At the PBE level, a (010) film of CoFe (about 10 Å thick ({110} on the underlying cubic axes), with W for the outermost Fe) shows a work function φ of 4.80 eV.